At the r2SCAN+rVV10 level, N6S5 [C2/c] shows a net spin moment of 0.00 μB/atom.
At the DFT-r2SCAN level, Cu3Mo2O9 [Pnma] shows a K_0 of 56 GPa.
According to the study of adsorption in HSE06+D4 (starting from r2SCAN+rVV10's structures), a (10-10) slab of wurtzite boron monophosphide has an energy change on hydrogen adsorption using the HSE06 hybrid functional with Grimme's D4 dispersion of -0.46 eV.
At the DFT-r2SCAN level, Ba2MnGe2OS6 [P-421m] shows a formation energy from the elements of -1.50 eV per atom.